bare Rh(111), reaction Ru(EtCp)2 → Ru(EtCp)* + EtCp* (Ru(EtCp)2 = bis(ethylcyclopentadienyl)ruthenium), 0.99 nm² cell by r2SCAN+rVV10 (remark: crowded by its periodic images; r2SCAN+rVV10's magnetism here may be an artefact) → Bader charge on the reacting Rh atom in the transition state 0.07 e, Bader charge on the reacting Ru atom in the transition state 0.50 e